Computed values

Calculations on NbWV₂O₈ in Cmm2 with DFT-PBEsol yield a density of states N(E) averaged over approximately E_F ± 0.4 eV of 0.434 states/eV per atom, an electron spin polarization in an energy window around E_F of 10.09 % and a largest local spin magnetic moment μ_spin of 1.406 Bohr magnetons.
With DFT-PBEsol, we obtain for a neutral nitrogen vacancy (V_N) (next to 2 Mo and 4 W) in ordered W₀.₅Mo₀.₅N in Pmc2₁ (supercell of 32 atoms) a density of states N(E) averaged over approximately E_F ± 0.4 eV of 0.418 states/eV per atom.
Calculations on a neutral Sn vacancy in Ge4SnC3 in P3m1 (32-atom cell) with DFT-PBE (remark: doubtful) yield a density of states N(E) averaged over approximately E_F ± 0.4 eV of 0.214 states/eV per atom.
Calculations on a neutral molybdenum vacancy (V_Mo) in Mo (supercell of 32 atoms) with r2SCAN+rVV10 (remark: doubtful) yield a density of states N(E) averaged over approximately E_F ± 0.4 eV of 0.578 states/eV per atom.
Calculations on a neutral vanadium-on-tungsten antisite (site 2 of 3) in W₃VS₈ in Pmm2 (supercell of 24 atoms) with PBE+D3(BJ) (remark: doubtful) yield a density of states N(E) averaged over approximately E_F ± 0.4 eV of 0.354 states/eV per atom.
With DFT-PBEsol, we obtain for IrPtGeSi in Pm a density of states N(E) averaged over approximately E_F ± 0.4 eV of 0.194 states/eV per atom.
With DFT-PBE, we obtain for cadmium incorporated on the aluminum sublattice (Cd_Al) (site 7 of 7) in WAl₄ in P1 (on 1 of 24 sublattice sites) a density of states N(E) averaged over approximately E_F ± 0.4 eV of 0.324 states/eV per atom.
With PBE+D3(BJ), we obtain for sulfur incorporated on the arsenic sublattice (S_As) in ordered GaAs₀.₂₅Sb₀.₇₅ in R3m (on 1 of 4 sublattice sites) a density of states N(E) averaged over approximately E_F ± 0.4 eV of 0.091 states/eV per atom.